Simulation summary

| Crystal | Case | Functional | Remark | Quadrupole coupling C_Q of ¹⁷O [MHz] |
|---|---|---|---|---|
| non-crystalline InGaZnO₄ formed by cooling at 3 kelvin per picosecond | O atom (bonded to 2 Ga and 1 Zn at 1.80 to 1.90 Å), quenched structure 4, no defects | LAK on r²SCAN geometries | such values missed their lab check; a learned potential made the glass | 5.12 |
| amorphous InGaZnO_x (In/Ga/Zn molar ratio 2/1/1) | O atom (bonded to 2 In and 1 Zn; 2.34 Å from the defect) at interstitial H (charge +1; as a hydroxyl; nearest metals Zn at 2.4 Å, Ga at 2.5 Å, In at 2.7 Å, Zn at 2.8 Å and Ga at 3.1 Å) | LAK on r²SCAN geometries | such values missed their lab check; a learned potential made the glass | 2.46 |
| amorphous InGaZnO_x (In/Ga/Zn molar ratio 1/3/2) | O atom (bonded to 1 In, 1 Ga and 2 Zn; 3.61 Å from the defect) at an O vacancy holding two H (charge 0; as two H on metals; the missing O was bonded to 1 Ga and 3 Zn; nearest metals Ga at 1.8 Å, Zn at 2.0 Å, Zn at 2.2 Å, Zn at 2.2 Å and Ga at 3.0 Å) | HSE06 on r²SCAN geometries | such values missed their lab check; a learned potential made the glass | -1.93 |